Simulation summary

rhombohedral SnTl3K3O8 in R-3m by r2SCAN => mean atoms-in-molecules (AIM) basin volume for K 18.8 Å3, mean atoms-in-molecules (AIM) basin volume for Tl 16.6 Å3, mean atoms-in-molecules (AIM) basin volume for Sn 10.4 Å3, mean atoms-in-molecules (AIM) basin volume for O 15.1 Å3
tetragonal Al4Au3RhLa2 in P-4m2 by r2SCAN => mean atoms-in-molecules (AIM) basin volume for La 21.9 Å3, mean atoms-in-molecules (AIM) basin volume for Rh 25.9 Å3, mean atoms-in-molecules (AIM) basin volume for Au 32.5 Å3, mean atoms-in-molecules (AIM) basin volume for Al 8.9 Å3
NaBiIn2Cl6 in P21/c by r²SCAN+rVV10 => mean atoms-in-molecules (AIM) basin volume for Na 9.1 Å3, mean atoms-in-molecules (AIM) basin volume for Bi 19.9 Å3, mean atoms-in-molecules (AIM) basin volume for In 29.9 Å3, mean atoms-in-molecules (AIM) basin volume for Cl 32.5 Å3
trigonal RuBiSbO6 in P-31c by r2SCAN => mean atoms-in-molecules (AIM) basin volume for Bi 18.0 Å3, mean atoms-in-molecules (AIM) basin volume for Ru 10.9 Å3, mean atoms-in-molecules (AIM) basin volume for Sb 9.2 Å3, mean atoms-in-molecules (AIM) basin volume for O 13.5 Å3